Calculations on a neutral Cd vacancy (VCd) in Cd4OF6 (space group P42/nmc) (44-atom cell) with r2SCAN+D3(BJ) yield a net spin moment of the cell of 2 μB and a largest spin moment on one atom of 0.899 μB.
Calculations on neutral N at an interstitial site (N_i) in Ti5O (space group C2/c) (36-atom cell, Ti-rich) with HSE06 (remark: doubtful: it includes the strain energy of another functional's geometry) yield a formation energy of -4.09 eV.
With r2SCAN, we obtain for N-site Ge (GeN) in ZnN2O6 (space group Pa-3) (1 in 8) a substitution energy of -0.86 eV.
Calculations on a two-dimensional crystal of WMoS2Se2 with LDA (remark: doubtful) yield an ionization potential of 6.17 eV.
Calculations on the SrBiF5(010) surface (space group C2/c) (8.0 Å film) with HSE06 yield a mean distance to the nearest neighbour of 2.348 Å, a distance between the film's outermost nuclei of 5.983 Å and a shortest distance between two atoms of 2.297 Å.
With PBEsol, we obtain for a (11-20) surface slab of FrLuSe2 (about 8 Å thick (on the ordered crystal's own axes), with Tl for the outermost Fr) an electron affinity of 3.56 eV.
With HSE06, we obtain for the (100) surface of MgNi6In5 (space group C2/m) (13.1 Å film) a theoretical band gap of 0.00 eV.
Calculations on Au substituting for Pd (4-fold site) in La2Pd3AgP4 (space group C222) (1 in 9) with LDA yield a density of states within about 0.4 eV of the Fermi level of 0.343 states/eV per atom.